Computed values

[r²SCAN+rVV10] Ta_3/GaN(10-10) (clean surface) (remark: this method missed its lab check; reactions weren't searched for, so a lower one may exist): energy of the surface-bond-breaking configuration relative to the lowest-energy intact configuration = -1.76 eV
[r²SCAN+rVV10] Mo_3 on NH-terminated TiN(111), NH filling every site of the next N layer (remark: an idealized termination; this method missed its lab check; reactions weren't searched for, so a lower one may exist): energy of the surface-bond-breaking configuration relative to the lowest-energy intact configuration = -2.88 eV
[r²SCAN+rVV10] Ta_2 cluster on α-cristobalite SiO2(101) with 4.9 single silanols per nm² (remark: this method missed its lab check; reactions weren't searched for, so a lower one may exist): energy of the surface-bond-breaking configuration relative to the lowest-energy intact configuration = -5.06 eV
[r²SCAN+rVV10] Cu ad-cluster of 6 atoms on Al(111) (remark: this method missed its lab check; reactions weren't searched for, so a lower one may exist): energy of the surface-bond-breaking configuration relative to the lowest-energy intact configuration = 0.36 eV
[r²SCAN+rVV10] Ir2 cluster adsorbed on monolayer WSe2 (remark: this method missed its lab check; reactions weren't searched for, so a lower one may exist): energy of the surface-bond-breaking configuration relative to the lowest-energy intact configuration = -2.53 eV
[r²SCAN+rVV10] a 5-atom Rh cluster on monolayer 1T-SnS2 (remark: this method missed its lab check; reactions weren't searched for, so a lower one may exist): energy of the surface-bond-breaking configuration relative to the lowest-energy intact configuration = -5.02 eV
[r²SCAN+rVV10] a 2-atom Rh cluster on monolayer WS2 (remark: this method missed its lab check; reactions weren't searched for, so a lower one may exist): energy of the surface-bond-breaking configuration relative to the lowest-energy intact configuration = -0.01 eV
[DFT (PBEsol)] cluster of 5 Ti atoms on the clean β-Mo2N(001) surface (remark: the same calculation in r2SCAN+rVV10 missed its lab check; reactions weren't searched for, so a lower one may exist): energy of the surface-bond-breaking configuration relative to the lowest-energy intact configuration = -1.65 eV
[r²SCAN+rVV10] a 2-atom W cluster on bare Si(100), with buckled dimers (p(2×2)) (remark: this method missed its lab check; reactions weren't searched for, so a lower one may exist): energy of the surface-bond-breaking configuration relative to the lowest-energy intact configuration = -0.72 eV
[DFT (PBEsol)] cluster of 3 Mn atoms on the clean (100) surface of distorted cubic TaN (remark: a soft, vacancy-free slab, unlike the real crystal; the same calculation in r2SCAN+rVV10 missed its lab check; reactions weren't searched for, so a lower one may exist): energy of the surface-bond-breaking configuration relative to the lowest-energy intact configuration = -0.59 eV
[DFT (PBEsol)] cluster of 6 Mo atoms on adsorbate-free tetragonal W2N(001) isostructural with β-Mo2N (remark: the surface is metastable, as it has a lower form; the same calculation in r2SCAN+rVV10 missed its lab check; reactions weren't searched for, so a lower one may exist): energy of the surface-bond-breaking configuration relative to the lowest-energy intact configuration = -1.55 eV
[r²SCAN+rVV10] a 5-atom Pt cluster on Ru(0001), with a quarter layer of O in hcp hollows (2×2) (remark: the slab's magnetism may be an artefact; this method missed its lab check; reactions weren't searched for, so a lower one may exist): energy of the surface-bond-breaking configuration relative to the lowest-energy intact configuration = -0.49 eV
[r²SCAN+rVV10] Ta_5/hydroxylated α-Al2O3(0001) with 15.3 μ-OH per nm² (remark: this method missed its lab check; reactions weren't searched for, so a lower one may exist): energy of the surface-bond-breaking configuration relative to the lowest-energy intact configuration = -2.10 eV
[r²SCAN+rVV10] 4-atom Cu cluster on β-Si3N4(0001) with 6.0 Si-H and 6.0 NH per nm² (remark: this method missed its lab check; reactions weren't searched for, so a lower one may exist): energy of the surface-bond-breaking configuration relative to the lowest-energy intact configuration = -0.41 eV
[r²SCAN+rVV10] 5-atom Mo cluster on bare C54-TiSi2(001) (remark: the thin slab distorts; the surface is metastable, as it has a lower form; this method missed its lab check; reactions weren't searched for, so a lower one may exist): energy of the surface-bond-breaking configuration relative to the lowest-energy intact configuration = -1.39 eV
[r²SCAN+rVV10] W5 adsorbed on clean wurtzite ZnO(10-10) (remark: this method missed its lab check; reactions weren't searched for, so a lower one may exist): energy of the surface-bond-breaking configuration relative to the lowest-energy intact configuration = -1.84 eV
[r²SCAN+rVV10] Co5 cluster adsorbed on monolayer MoSe2 (remark: this method missed its lab check; reactions weren't searched for, so a lower one may exist): energy of the surface-bond-breaking configuration relative to the lowest-energy intact configuration = -1.87 eV
[r²SCAN+rVV10] 1T-HfS2-monolayer-supported Ru4 cluster (remark: this method missed its lab check; reactions weren't searched for, so a lower one may exist): energy of the surface-bond-breaking configuration relative to the lowest-energy intact configuration = -0.42 eV
[r²SCAN+rVV10] Nb3 cluster adsorbed on monolayer MoS2 (remark: this method missed its lab check; reactions weren't searched for, so a lower one may exist): energy of the surface-bond-breaking configuration relative to the lowest-energy intact configuration = -2.40 eV